Relaxed structures from a DFT study of interstitial B in Mg3CdTe4 (P-43m)

They can include metastable forms and reference structures, such as a clean host or a free molecule. Learned potentials proposed many of the starting structures, and made any amorphous part.

A periodic cell (BCd12Mg36Te48, charge -2, atomic moments summing to 0.4 μB), relaxed in r2SCAN+rVV10:
97
Lattice="6.4584 12.9167 6.4584 6.4584 6.4584 -12.9167 -6.4584 12.9167 -6.4584" pbc="T T T"
Cd 0.01 19.379 -19.315
Te 1.647 21.035 -17.696
Mg 3.181 19.335 -16.112
Te 1.553 17.662 -14.595
Te 4.797 14.514 -14.53
Te 4.782 20.99 -14.542
Te 4.707 27.521 -14.426
Mg 3.33 9.557 -12.876
Cd 6.459 12.892 -12.887
Mg 3.175 16.131 -12.929
Cd -0.029 19.291 -12.887
Cd 6.441 19.374 -12.906
Mg 3.172 22.607 -12.909
Cd 6.364 25.845 -12.871
Cd 0.384 12.647 -12.521
Te -1.752 17.601 -11.412
Te 4.803 17.718 -11.303
Te 1.626 20.938 -11.277
Te 4.865 11.219 -11.241
Te 8.09 14.519 -11.248
Te 4.893 24.048 -11.236
Te 8.046 27.44 -11.238
Te 1.811 14.555 -11.069
Mg -0.065 16.14 -9.738
Mg 6.417 16.117 -9.654
Mg 3.227 19.331 -9.664
Mg -0.021 22.545 -9.699
Mg 6.548 22.479 -9.665
Mg 9.651 25.787 -9.661
Mg 6.242 28.912 -9.664
Mg 3.242 6.412 -9.641
Mg 6.54 9.732 -9.556
Mg 9.643 12.889 -9.556
Mg 3.369 12.857 -9.537
Mg 3.683 25.401 -9.14
Te 8.08 17.869 -8.284
Te 4.842 8.079 -8.066
Te -1.643 14.526 -8.088
Te 1.564 17.726 -8.098
Te 4.835 20.963 -8.068
Te 1.651 11.223 -8.048
Te 4.889 14.516 -8.007
Te 1.637 23.963 -7.964
Te 8.191 24.053 -8.037
Te 8.011 11.391 -7.898
Te 5.307 27.201 -7.674
Mg 3.224 16.119 -6.511
Cd 6.479 19.268 -6.453
Cd -0.007 6.509 -6.382
Mg 3.293 9.682 -6.39
Cd 0.01 12.892 -6.444
Mg -3.23 16.136 -6.447
Mg 9.351 16.237 -6.382
Cd -0.034 19.363 -6.422
Mg 3.248 22.442 -6.32
Cd 6.704 13.355 -5.919
B 7.825 15.125 -5.223
Te 11.278 17.755 -4.85
Te 1.643 8.121 -4.758
Te -1.661 11.266 -4.809
Te 4.894 11.293 -4.818
Te 1.643 14.525 -4.811
Te -1.678 17.736 -4.774
Te 4.733 17.761 -4.839
Te 8.103 20.944 -4.814
Te 1.557 20.962 -4.706
Te 4.863 24.066 -4.71
Te 9.187 14.832 -3.459
Mg 6.578 16.092 -3.508
Mg 3.244 6.376 -3.286
Mg 3.233 25.808 -3.255
Mg -0.029 9.685 -3.189
Mg 3.279 12.874 -3.225
Mg -0.021 16.108 -3.23
Mg 3.183 19.323 -3.172
Mg 6.49 22.47 -3.13
Mg -0.09 22.582 -3.131
Te 4.919 14.564 -1.732
Te 1.631 4.8 -1.641
Te 4.788 8.032 -1.648
Te 1.628 11.277 -1.618
Te 1.566 17.715 -1.595
Te 7.964 17.834 -1.62
Te 4.748 20.983 -1.567
Te 1.62 24.208 -1.633
Mg 9.639 15.938 -0.405
Cd 6.499 12.9 -0.074
Mg 3.308 16.141 -0.098
Mg 3.208 9.642 0.004
Mg 3.157 22.601 0.034
Te 8.151 14.527 1.546
Te 1.707 14.558 1.542
Te 4.859 11.24 1.583
Te 4.809 17.722 1.649
Mg 3.306 12.946 3.124
Mg 6.514 16.12 3.16
Te 4.908 14.522 4.772

A periodic cell (BCd6Mg18Te24, charge +1), relaxed in r2SCAN+rVV10:
49
Lattice="6.4584 -6.4584 6.4584 6.4584 -6.4584 -6.4584 6.4584 12.9167 0" pbc="T T T"
Te 11.246 -1.667 -4.852
Te 11.187 4.97 -4.909
Te 8.088 -4.845 -4.806
Mg 9.553 0.008 -3.43
Mg 12.899 3.387 -3.421
Mg 9.674 -6.463 -3.187
Mg 6.479 -3.233 -3.233
Mg 6.594 3.17 -3.018
Mg 9.766 6.376 -3.005
Te 14.741 -1.846 -2.101
Te 11.091 1.826 -2.03
Te 8.172 -1.643 -1.673
Te 17.67 1.643 -1.666
Te 4.868 -4.779 -1.578
Te 11.257 -4.773 -1.619
Te 1.662 -1.567 -1.616
Te 4.826 1.592 -1.629
Te 14.541 4.767 -1.638
Te 8.161 4.789 -1.438
Cd 12.939 -0.015 -1.122
Cd 6.476 -0.087 -0.053
Cd 12.759 -6.551 -0.023
Cd 6.613 -6.37 -0.023
Mg 3.25 -3.168 0.006
Mg 16.014 -3.145 0.024
Mg 15.973 3.059 0.041
Mg 3.212 3.171 -0.005
Mg 9.851 -3.049 0.062
Mg 9.814 3.154 0.08
Cd 6.467 6.454 0.076
B 12.928 0.004 1.047
Te 14.365 -4.803 1.535
Te 11.167 -8.226 1.623
Te 8.203 -4.697 1.621
Te 8.163 1.494 1.569
Te 11.47 4.821 1.566
Te 8.109 8.155 1.605
Te 4.833 -1.601 1.661
Te 11.489 -1.414 1.967
Te 14.342 1.445 1.966
Mg 6.409 3.064 3.037
Mg 9.809 6.49 3.02
Mg 9.696 -6.45 3.179
Mg 6.441 -3.231 3.219
Mg 9.609 0.104 3.472
Mg 12.81 3.32 3.457
Te 8.048 -1.68 4.876
Te 11.247 1.683 5.016
Cd 6.447 -6.371 6.405

A periodic cell (BCd6Mg18Te24, charge +3), relaxed in HSE06:
49
Lattice="6.4584 -6.4584 6.4584 6.4584 -6.4584 -6.4584 6.4584 12.9167 0" pbc="T T T"
Te 11.219 4.831 -4.756
Te 8.293 -4.597 -4.591
Te 10.959 -1.888 -4.586
Mg 9.647 -6.674 -3.227
Mg 6.182 -3.284 -3.238
B 9.627 -3.241 -3.245
Mg 9.598 0.186 -3.225
Mg 12.851 3.225 -3.207
Mg 9.568 6.451 -3.23
Te 11.007 -4.585 -1.907
Te 8.264 -1.919 -1.908
Te 4.758 1.61 -1.72
Te 11.233 -11.223 -1.617
Te 14.545 -1.573 -1.602
Te 11.227 1.661 -1.621
Te 8.025 4.772 -1.622
Te 14.474 4.785 -1.615
Te 11.167 8.025 -1.611
Te 8.066 11.225 -1.619
Cd 6.696 6.768 -0.286
Mg 3.141 3.245 -0.208
Mg 16.095 -3.169 0.03
Cd 12.855 0.023 -0.024
Mg 16.006 3.171 0.014
Mg 9.707 3.292 0.004
Cd 12.852 6.433 -0.021
Mg 9.619 9.623 0.018
Mg 9.635 -3.247 0.17
Cd 13.072 -6.707 0.265
Cd 6.119 0.321 0.289
Te 11.126 -8.101 1.61
Te 8.012 -4.873 1.635
Te 14.441 -4.739 1.611
Te 4.81 -1.715 1.591
Te 11.234 -1.59 1.628
Te 8.127 1.65 1.601
Te 14.45 1.611 1.657
Te 11.251 4.849 1.66
Te 8.042 8.09 1.707
Mg 9.563 -6.485 3.228
Mg 6.431 -3.276 3.211
Mg 12.815 -3.17 3.218
Mg 9.675 0.017 3.219
Mg 12.844 3.223 3.213
Mg 6.618 3.272 3.232
Mg 9.683 6.466 3.242
Te 7.992 -1.573 4.74
Te 11.174 1.674 4.845
Cd 12.573 6.16 6.175

A periodic cell (BCd6Mg18Te24, charge +2, net moment 1 μB), relaxed in HSE06 with forces of up to 0.13 eV/Å left:
49
Lattice="6.4584 -6.4584 6.4584 6.4584 -6.4584 -6.4584 6.4584 12.9167 0" pbc="T T T"
Te 8.04 -4.847 -4.847
Te 11.252 -1.636 -4.847
Te 8.103 1.635 -4.814
Te 11.28 4.811 -4.803
Mg 9.644 -6.437 -3.264
Mg 6.422 -3.276 -3.266
Mg 12.839 -3.243 -3.264
Mg 9.717 0.012 -3.262
Mg 6.642 3.235 -3.173
Mg 12.892 3.214 -3.218
Mg 9.74 6.431 -3.182
Te 4.583 1.829 -1.788
Te 11.236 -4.835 -1.667
Te 14.566 -1.743 -1.675
Te 8.036 -1.602 -1.742
Te 8.154 -8.15 -1.647
Te 4.843 -4.804 -1.574
Te 11.247 1.624 -1.588
Te 17.685 1.601 -1.633
Te 8.127 4.861 -1.562
Te 8.037 11.226 -1.598
Cd 13.214 0.194 -0.276
Mg 9.604 -3.244 -0.189
Cd 12.803 6.24 -0.184
Mg 16.177 -3.251 0.027
Cd 6.517 -0.121 0.035
Cd 19.327 -0.019 -0.012
Mg 16.129 3.158 0.045
Cd 6.402 6.473 -0.009
Mg 9.614 9.637 0.037
Cd 12.784 -6.356 0.112
Mg 9.701 3.256 0.058
Mg 3.045 3.358 0.055
Te 11.246 -8.139 1.637
Te 4.751 -1.608 1.582
Te 8.02 1.647 1.579
Te 14.542 1.578 1.711
Te 11.314 4.834 1.687
Te 8.032 8.058 1.659
Te 8.219 -4.631 1.863
Te 11.004 -1.943 1.881
B 10.312 -3.994 2.563
Mg 9.65 -6.643 3.24
Mg 9.649 6.447 3.219
Mg 6.311 -3.107 3.34
Mg 9.5 0.022 3.302
Mg 12.882 3.181 3.267
Te 11.219 1.594 4.798
Te 7.916 -1.531 4.912

A periodic cell (BCd6Mg18Te24, charge +1), relaxed in HSE06 with forces of up to 0.10 eV/Å left:
49
Lattice="6.4584 -6.4584 6.4584 6.4584 -6.4584 -6.4584 6.4584 12.9167 0" pbc="T T T"
Te 8.455 -5.049 -5.063
Te 11.286 -1.614 -4.768
Te 8.021 1.512 -4.815
Te 10.759 4.662 -4.605
Mg 6.577 -3.43 -3.412
Mg 6.56 3.284 -3.268
Mg 12.812 3.3 -3.271
Mg 9.898 -6.627 -3.177
Mg 9.676 -0.005 -3.183
Mg 9.456 6.557 -3.081
Te 17.369 1.82 -1.803
Te 4.859 -4.821 -1.708
Te 8.122 -1.798 -1.73
Te 5.03 1.617 -1.671
Te 14.439 4.927 -1.707
Te 11.318 -4.861 -1.619
Te 14.455 -1.572 -1.63
Te 11.256 1.677 -1.622
Te 1.951 -1.401 -1.476
Te 8.015 4.848 -1.495
Cd 6.601 -0.085 -0.058
Mg 3.486 3.285 -0.13
Cd 12.918 -6.564 -0.035
Cd 6.421 -6.409 0.03
Mg 9.714 -3.266 0.016
Mg 15.914 -3.323 -0.047
B 1.051 -0.015 -0.01
Cd 18.257 -0.031 0.042
Mg 15.909 3.325 -0.003
Cd 6.335 6.52 0.009
Mg 3.435 -3.265 0.081
Cd 12.864 0.076 0.053
Mg 9.711 3.264 0.06
Te 7.984 8.238 1.519
Te 11.327 -8.258 1.562
Te 11.291 -1.64 1.642
Te 8.112 1.614 1.627
Te 8.168 -4.903 1.665
Te 5.046 -1.711 1.664
Te 11.256 4.924 1.706
Te 14.412 1.783 1.752
Mg 9.987 -6.407 3.12
Mg 9.45 6.51 3.109
Mg 9.713 0.014 3.218
Mg 6.467 3.203 3.22
Mg 6.562 -3.352 3.318
Mg 12.899 3.458 3.411
Te 8.174 -1.678 4.829
Te 11.234 1.73 4.823

A periodic cell (BCd6Mg18Te24, net moment 1 μB), relaxed in HSE06 with forces of up to 0.12 eV/Å left:
49
Lattice="6.4584 -6.4584 6.4584 6.4584 -6.4584 -6.4584 6.4584 12.9167 0" pbc="T T T"
Te 11.217 4.821 -4.891
Te 8.074 -4.777 -4.824
Mg 9.656 -6.472 -3.291
Mg 6.375 -3.238 -3.263
Mg 9.59 -0.074 -3.335
Mg 12.849 3.195 -3.306
Mg 9.859 6.243 -2.963
Te 14.551 -1.787 -1.822
Te 11.151 1.604 -1.808
Te 11.244 -4.862 -1.687
Te 8.057 -1.69 -1.683
Te 4.819 1.609 -1.696
Te 14.488 4.818 -1.741
Te 8.036 4.718 -1.602
Te 4.916 -4.864 -1.52
Te 1.62 -1.541 -1.536
Cd 13.002 0.048 -0.326
Mg 16.07 3.147 -0.194
Cd 12.879 -6.512 -0.08
Cd 6.442 -0.039 -0.076
Mg 3.201 3.195 -0.081
Cd 12.872 -12.827 0.05
Mg 16.051 -3.271 -0.031
Mg 9.732 -3.203 -0.041
Mg 9.679 3.123 -0.023
Cd 6.444 6.42 -0.007
Mg 9.671 9.666 -0.007
Cd 6.588 -6.489 0.064
B 14.445 1.512 0.504
Te 11.227 -8.163 1.507
Te 11.384 -1.558 1.48
Te 14.467 -4.867 1.57
Te 8.182 -4.815 1.637
Te 4.813 -1.644 1.597
Te 8.082 1.541 1.582
Te 4.782 4.771 1.571
Te 11.306 4.763 1.568
Te 8.071 8.062 1.602
Te 14.994 2.056 2.48
Mg 12.862 -3.231 3.137
Mg 9.722 -0.07 3.135
Mg 6.4 3.122 3.115
Mg 9.675 6.39 3.148
Mg 9.713 -6.528 3.189
Mg 6.463 -3.247 3.162
Mg 12.727 3.394 3.488
Te 8.093 -1.654 4.748
Te 11.292 8.036 4.713
Te 11.211 1.563 4.853

A periodic cell (BCd6Mg18Te24, charge -1), relaxed in HSE06 with forces of up to 0.11 eV/Å left:
49
Lattice="6.4584 -6.4584 6.4584 6.4584 -6.4584 -6.4584 6.4584 12.9167 0" pbc="T T T"
Cd 12.97 6.318 -6.359
Te 8.135 -4.96 -4.776
B 12.845 1.36 -4.8
Te 8.222 1.597 -4.816
Te 11.254 4.681 -4.839
Mg 10.754 0.663 -3.86
Mg 9.7 6.374 -3.264
Mg 9.705 -6.617 -3.188
Mg 12.771 -3.332 -3.203
Mg 6.604 -3.223 -3.191
Mg 6.523 3.145 -3.213
Mg 12.702 3.006 -3.025
Te 8.296 -1.57 -1.809
Te 4.887 -4.887 -1.737
Te 14.372 -1.591 -1.665
Te 4.844 1.522 -1.681
Te 14.468 4.739 -1.599
Te 7.993 4.909 -1.63
Te 11.358 -11.347 -1.503
Te 11.26 -4.97 -1.547
Te 11.041 1.677 -1.271
Cd 6.562 -0.171 -0.16
Cd 6.229 6.635 -0.218
Mg 3.363 -3.244 -0.14
Mg 9.613 -3.243 -0.082
Mg 16.028 -3.207 -0.117
Cd 6.466 -6.457 0.003
Mg 3.211 3.066 -0.034
Mg 16.14 3.205 0.01
Cd 13.009 -6.521 0.068
Cd 12.808 -0.004 0.097
Mg 9.428 3.361 0.184
Te 4.798 4.612 1.544
Te 8.094 -4.851 1.646
Te 4.885 -1.685 1.595
Te 7.92 1.559 1.637
Te 14.558 1.592 1.645
Te 11.328 -8.172 1.652
Te 11.267 -1.781 1.651
Te 11.226 4.902 1.658
Te 8.499 8.486 1.995
Mg 9.565 -0.125 3.092
Mg 12.864 3.214 3.142
Mg 9.694 -6.53 3.187
Mg 6.432 -3.304 3.245
Mg 9.732 6.421 3.409
Te 11.015 1.712 4.522
Te 8.086 -1.731 4.83
Te 14.533 4.743 4.785

A periodic cell (BCd6Mg18Te24, charge -2, net moment 1 μB), relaxed in HSE06 with forces of up to 0.10 eV/Å left:
49
Lattice="6.4584 -6.4584 6.4584 6.4584 -6.4584 -6.4584 6.4584 12.9167 0" pbc="T T T"
Te 8.016 -4.975 -4.855
Te 8.313 1.487 -4.804
Te 11.201 4.735 -4.815
Mg 11.113 0.657 -4.034
Mg 6.543 3.057 -3.309
Mg 9.644 6.442 -3.276
Mg 9.585 -6.631 -3.226
Mg 12.757 -3.387 -3.155
Mg 6.574 -3.224 -3.206
Mg 12.76 3.033 -3.109
Te 8.28 -1.578 -1.824
Te 4.875 1.505 -1.699
Te 17.499 1.505 -1.69
Te 8.102 4.724 -1.708
Te 11.314 8.057 -1.726
Te 14.397 -1.708 -1.624
Te 11.193 -5.019 -1.535
Te 14.377 4.799 -1.519
Te 11.103 1.587 -1.364
Mg 3.444 -2.922 -0.38
Mg 16.113 -3.29 -0.105
Mg 9.59 -3.223 -0.078
Cd 6.72 -0.056 -0.115
Mg 3.142 3.013 -0.108
Cd 19.199 -0.045 -0.031
Mg 16.075 3.191 -0.002
Cd 13.022 -6.529 0.066
Cd 12.839 -0.07 0.072
Mg 9.585 3.264 0.136
Cd 12.797 6.452 0.121
Cd 6.841 6.108 0.358
Te 4.934 -1.509 1.547
Te 11.289 -8.172 1.633
Te 8.005 -4.767 1.644
Te 4.698 4.467 1.579
Te 11.253 -1.783 1.68
Te 14.449 1.643 1.679
Te 8.086 1.584 1.755
Te 11.038 4.966 1.765
Te 8.604 9.114 1.819
B 6.918 7.617 1.989
Mg 8.996 6.585 2.982
Mg 9.666 -6.447 3.102
Mg 6.244 -3.299 3.242
Mg 12.699 3.208 3.243
Mg 9.732 -0.072 3.306
Te 14.428 4.914 4.652
Te 8.025 -1.762 4.783
Te 11.352 1.482 4.93

A periodic cell (BCd6Mg18Te24, charge -1, net moment 2 μB), relaxed in HSE06 with forces of up to 0.12 eV/Å left:
49
Lattice="6.4584 -6.4584 6.4584 6.4584 -6.4584 -6.4584 6.4584 12.9167 0" pbc="T T T"
Cd 6.516 -6.484 -6.409
Te 8.173 -4.866 -4.8
Te 11.261 4.813 -4.823
Te 11.174 -1.35 -4.707
Mg 10.476 -6.016 -3.678
Mg 9.629 6.453 -3.278
Mg 6.522 -3.28 -3.227
Mg 12.584 -3.209 -3.186
Mg 12.97 3.337 -3.162
Mg 9.547 0.185 -3.112
Te 4.703 1.594 -1.958
Te 8.282 -7.969 -1.794
Te 14.44 -1.628 -1.674
Te 7.957 4.877 -1.651
Te 11.272 8.028 -1.695
Te 8.021 -1.58 -1.577
Te 17.729 1.548 -1.576
Te 11.235 1.781 -1.587
Te 11.265 -4.794 -1.321
Cd 12.965 6.333 -0.154
Cd 6.069 -0.121 -0.111
Mg 16.09 3.25 -0.09
Cd 13.01 -6.593 0.014
Mg 16.077 -3.167 -0.025
Cd 12.855 0.043 -0.043
Mg 9.573 3.336 0.003
Cd 6.366 6.557 0.003
Mg 9.638 9.551 -0.044
Mg 9.551 -3.19 0.124
Mg 3.913 2.817 0.411
B 5.763 1.581 1.513
Te 11.302 -8.212 1.611
Te 7.971 -4.905 1.611
Te 14.49 -4.748 1.616
Te 11.16 -1.496 1.638
Te 14.511 1.657 1.592
Te 11.251 4.856 1.598
Te 4.812 -1.972 1.665
Te 8.027 1.726 1.733
Te 8.031 8.09 1.668
Mg 9.591 -6.593 3.065
Mg 12.816 -3.152 3.127
Mg 12.855 3.228 3.188
Mg 9.649 6.449 3.238
Mg 6.535 -3.312 3.38
Mg 9.516 -0.059 3.368
Te 11.186 1.684 4.786
Te 14.53 4.759 4.814
Te 8.231 -1.834 5.009

A periodic cell (BCd6Mg18Te24, charge +3), relaxed in DD-RSH-CAM:
49
Lattice="6.4584 -6.4584 6.4584 6.4584 -6.4584 -6.4584 6.4584 12.9167 0" pbc="T T T"
Te 11.215 4.827 -4.753
Te 8.294 -4.595 -4.589
Te 10.956 -1.891 -4.582
Mg 9.646 -6.677 -3.227
Mg 6.18 -3.284 -3.238
B 9.627 -3.24 -3.245
Mg 9.599 0.189 -3.224
Mg 12.851 3.225 -3.209
Mg 9.57 6.45 -3.231
Te 11.004 -4.582 -1.91
Te 8.266 -1.92 -1.911
Te 4.754 1.615 -1.724
Te 11.229 -11.221 -1.622
Te 14.551 -1.578 -1.605
Te 11.223 1.665 -1.624
Te 8.029 4.768 -1.627
Te 14.478 4.779 -1.62
Te 11.16 8.029 -1.615
Te 8.069 11.222 -1.624
Cd 6.692 6.763 -0.282
Mg 3.141 3.245 -0.21
Mg 16.095 -3.172 0.031
Cd 12.855 0.022 -0.023
Mg 16.008 3.171 0.014
Mg 9.706 3.292 0.005
Cd 12.851 6.432 -0.022
Mg 9.618 9.625 0.019
Mg 9.634 -3.246 0.172
Cd 13.065 -6.7 0.257
Cd 6.125 0.316 0.283
Te 11.123 -8.104 1.614
Te 8.016 -4.869 1.641
Te 14.445 -4.737 1.615
Te 4.807 -1.718 1.595
Te 11.23 -1.594 1.634
Te 8.129 1.654 1.606
Te 14.456 1.615 1.662
Te 11.246 4.846 1.665
Te 8.046 8.095 1.71
Mg 9.564 -6.487 3.228
Mg 6.43 -3.276 3.212
Mg 12.816 -3.171 3.219
Mg 9.675 0.019 3.22
Mg 12.844 3.223 3.212
Mg 6.621 3.273 3.234
Mg 9.681 6.468 3.241
Te 7.996 -1.576 4.736
Te 11.171 1.677 4.841
Cd 12.579 6.166 6.18

A periodic cell (BCd6Mg18Te24, charge +2, net moment 1 μB), relaxed in DD-RSH-CAM with forces of up to 0.10 eV/Å left:
49
Lattice="6.4584 -6.4584 6.4584 6.4584 -6.4584 -6.4584 6.4584 12.9167 0" pbc="T T T"
Te 8.043 -4.843 -4.841
Te 11.248 -1.639 -4.842
Te 8.107 1.64 -4.809
Te 11.275 4.807 -4.798
Mg 9.643 -6.439 -3.263
Mg 6.421 -3.275 -3.264
Mg 12.84 -3.243 -3.264
Mg 9.717 0.013 -3.26
Mg 6.645 3.237 -3.171
Mg 12.893 3.214 -3.219
Mg 9.738 6.432 -3.183
Te 4.579 1.832 -1.792
Te 8.155 -8.153 -1.651
Te 11.231 -4.83 -1.672
Te 14.569 -1.745 -1.679
Te 8.038 -1.603 -1.745
Te 4.839 -4.802 -1.579
Te 11.243 1.628 -1.593
Te 17.68 1.605 -1.638
Te 8.134 4.856 -1.564
Te 8.04 11.218 -1.602
Cd 13.208 0.189 -0.27
Mg 9.602 -3.241 -0.193
Cd 12.808 6.246 -0.179
Mg 16.177 -3.251 0.027
Cd 6.513 -0.116 0.031
Cd 19.327 -0.02 -0.013
Mg 16.128 3.16 0.045
Cd 6.404 6.472 -0.008
Mg 9.616 9.636 0.038
Cd 12.784 -6.356 0.111
Mg 9.702 3.253 0.059
Mg 3.045 3.358 0.057
Te 11.242 -8.142 1.642
Te 4.748 -1.612 1.587
Te 8.023 1.649 1.583
Te 14.546 1.583 1.713
Te 11.31 4.83 1.69
Te 8.038 8.061 1.664
Te 8.223 -4.628 1.865
Te 11.002 -1.945 1.884
B 10.319 -4 2.555
Mg 9.647 -6.647 3.242
Mg 9.651 6.446 3.217
Mg 6.309 -3.108 3.34
Mg 9.501 0.025 3.303
Mg 12.881 3.18 3.265
Te 11.216 1.598 4.795
Te 7.921 -1.536 4.907

A periodic cell (BCd6Mg18Te24, charge +1), relaxed in DD-RSH-CAM with forces of up to 0.19 eV/Å left:
49
Lattice="6.4584 -6.4584 6.4584 6.4584 -6.4584 -6.4584 6.4584 12.9167 0" pbc="T T T"
Te 8.458 -5.05 -5.063
Te 11.283 -1.619 -4.766
Te 8.025 1.516 -4.811
Te 10.76 4.656 -4.599
Mg 6.579 -3.43 -3.413
Mg 6.559 3.283 -3.267
Mg 12.812 3.297 -3.269
Mg 9.898 -6.625 -3.178
Mg 9.676 -0.007 -3.185
Mg 9.458 6.555 -3.081
Te 17.37 1.827 -1.811
Te 4.855 -4.816 -1.714
Te 8.126 -1.801 -1.735
Te 5.025 1.622 -1.675
Te 14.445 4.922 -1.712
Te 11.315 -4.856 -1.623
Te 14.461 -1.578 -1.635
Te 11.25 1.678 -1.625
Te 1.955 -1.401 -1.476
Te 8.019 4.843 -1.499
Cd 6.599 -0.084 -0.058
Mg 3.484 3.284 -0.128
Cd 12.919 -6.564 -0.035
Cd 6.421 -6.409 0.028
Mg 9.714 -3.266 0.015
Mg 15.916 -3.323 -0.044
B 1.044 -0.014 -0.011
Cd 18.24 -0.03 0.039
Mg 15.912 3.325 -0.004
Cd 6.336 6.52 0.009
Mg 3.434 -3.264 0.08
Cd 12.864 0.075 0.053
Mg 9.711 3.264 0.061
Te 7.99 8.242 1.524
Te 11.323 -8.261 1.568
Te 11.287 -1.644 1.646
Te 8.116 1.619 1.631
Te 8.173 -4.899 1.669
Te 5.04 -1.714 1.669
Te 11.252 4.92 1.712
Te 14.419 1.787 1.757
Mg 9.985 -6.408 3.122
Mg 9.452 6.512 3.111
Mg 9.714 0.015 3.217
Mg 6.466 3.202 3.22
Mg 6.564 -3.348 3.316
Mg 12.901 3.458 3.412
Te 8.18 -1.681 4.825
Te 11.23 1.734 4.819

A periodic cell (BCd6Mg18Te24, net moment 1 μB), relaxed in DD-RSH-CAM with forces of up to 0.19 eV/Å left:
49
Lattice="6.4584 -6.4584 6.4584 6.4584 -6.4584 -6.4584 6.4584 12.9167 0" pbc="T T T"
Te 11.212 4.818 -4.884
Te 8.078 -4.774 -4.819
Mg 9.656 -6.472 -3.29
Mg 6.377 -3.239 -3.261
Mg 9.591 -0.074 -3.335
Mg 12.849 3.195 -3.307
Mg 9.854 6.248 -2.965
Te 14.558 -1.793 -1.825
Te 11.145 1.61 -1.812
Te 11.24 -4.857 -1.692
Te 8.062 -1.692 -1.687
Te 4.815 1.614 -1.7
Te 14.493 4.812 -1.745
Te 8.042 4.713 -1.606
Te 4.913 -4.86 -1.523
Te 1.624 -1.543 -1.539
Cd 12.992 0.037 -0.332
Mg 16.074 3.151 -0.19
Cd 12.88 -6.51 -0.081
Cd 6.442 -0.038 -0.076
Mg 3.201 3.195 -0.08
Cd 12.871 -12.827 0.049
Mg 16.052 -3.272 -0.03
Mg 9.73 -3.204 -0.042
Mg 9.679 3.123 -0.021
Cd 6.445 6.419 -0.008
Mg 9.671 9.667 -0.006
Cd 6.588 -6.49 0.063
B 14.445 1.511 0.495
Te 11.226 -8.162 1.515
Te 11.376 -1.566 1.489
Te 14.471 -4.863 1.574
Te 8.185 -4.811 1.641
Te 4.809 -1.647 1.602
Te 8.085 1.545 1.586
Te 4.779 4.767 1.575
Te 11.303 4.758 1.574
Te 8.075 8.066 1.606
Te 14.993 2.055 2.474
Mg 12.865 -3.232 3.139
Mg 9.721 -0.067 3.137
Mg 6.401 3.123 3.116
Mg 9.674 6.391 3.147
Mg 9.712 -6.526 3.19
Mg 6.463 -3.247 3.163
Mg 12.732 3.39 3.486
Te 8.098 -1.658 4.744
Te 11.286 8.04 4.708
Te 11.207 1.568 4.849

A periodic cell (BCd6Mg18Te24, charge -1), relaxed in DD-RSH-CAM:
49
Lattice="6.4584 -6.4584 6.4584 6.4584 -6.4584 -6.4584 6.4584 12.9167 0" pbc="T T T"
Cd 12.963 6.325 -6.374
Te 8.132 -4.955 -4.777
Te 8.222 1.61 -4.822
Te 11.244 4.698 -4.832
Mg 10.751 0.69 -3.867
Mg 9.693 6.387 -3.261
Mg 9.7 -6.608 -3.185
Mg 12.779 -3.326 -3.208
Mg 6.595 -3.231 -3.193
Mg 6.515 3.144 -3.221
Mg 12.709 3.022 -3.042
Te 8.276 -1.595 -1.79
Te 14.392 -1.599 -1.674
Te 4.84 1.532 -1.682
Te 11.338 8.03 -1.734
Te 11.263 -4.96 -1.556
Te 14.474 4.744 -1.596
Te 8.015 4.876 -1.644
Te 11.348 -11.339 -1.518
Te 11.064 1.682 -1.281
Cd 6.553 -0.162 -0.151
Cd 6.229 6.55 -0.21
Mg 9.611 -3.255 -0.074
Mg 3.367 -3.233 -0.139
Mg 16.044 -3.204 -0.116
Mg 3.207 3.072 -0.032
Mg 16.14 3.206 0.013
Cd 12.919 6.453 0.006
Cd 13.009 -6.52 0.066
Cd 12.818 -0.019 0.095
Mg 9.451 3.343 0.179
Te 4.877 -1.681 1.607
Te 7.93 1.566 1.638
Te 14.557 1.6 1.649
Te 4.768 4.615 1.572
B 6.387 7.825 1.647
Te 11.324 -8.172 1.656
Te 8.096 -4.858 1.654
Te 11.255 -1.78 1.657
Te 11.221 4.891 1.668
Te 8.49 8.497 1.978
Mg 9.568 -0.113 3.102
Mg 9.696 -6.53 3.192
Mg 6.435 -3.302 3.241
Mg 12.86 3.209 3.151
Mg 9.722 6.437 3.389
Te 11.034 1.695 4.548
Te 8.091 -1.734 4.823
Te 14.538 4.743 4.779

A periodic cell (BCd6Mg18Te24, charge -2, net moment 1 μB), relaxed in DD-RSH-CAM with forces of up to 0.17 eV/Å left:
49
Lattice="6.4584 -6.4584 6.4584 6.4584 -6.4584 -6.4584 6.4584 12.9167 0" pbc="T T T"
Te 8.022 -4.971 -4.852
Te 8.314 1.494 -4.804
Te 11.196 4.733 -4.81
Mg 11.107 0.658 -4.029
Mg 6.543 3.057 -3.309
Mg 9.644 6.443 -3.276
Mg 9.585 -6.63 -3.227
Mg 12.757 -3.387 -3.156
Mg 6.574 -3.225 -3.21
Mg 12.76 3.036 -3.11
Te 8.278 -1.589 -1.821
Te 4.87 1.51 -1.703
Te 17.5 1.513 -1.691
Te 8.11 4.717 -1.715
Te 11.309 8.064 -1.732
Te 14.401 -1.713 -1.63
Te 11.19 -5.014 -1.54
Te 14.383 4.797 -1.521
Te 11.105 1.593 -1.367
Mg 3.44 -2.924 -0.375
Mg 16.113 -3.288 -0.104
Mg 9.592 -3.225 -0.076
Cd 6.718 -0.052 -0.114
Mg 3.146 3.017 -0.105
Cd 19.202 -0.048 -0.031
Mg 16.075 3.191 0
Cd 13.021 -6.53 0.065
Cd 12.84 -0.072 0.072
Mg 9.586 3.261 0.135
Cd 12.795 6.454 0.119
Cd 6.835 6.105 0.35
Te 11.284 -8.175 1.637
Te 8.009 -4.764 1.647
Te 4.932 -1.511 1.551
Te 4.698 4.471 1.584
Te 11.25 -1.787 1.684
Te 14.453 1.647 1.683
Te 8.091 1.588 1.76
Te 11.034 4.96 1.768
Te 8.598 9.108 1.816
B 6.913 7.611 1.997
Mg 8.999 6.586 2.983
Mg 9.666 -6.446 3.101
Mg 6.247 -3.298 3.242
Mg 12.702 3.208 3.243
Mg 9.732 -0.074 3.305
Te 14.434 4.91 4.645
Te 8.031 -1.766 4.782
Te 11.346 1.485 4.925
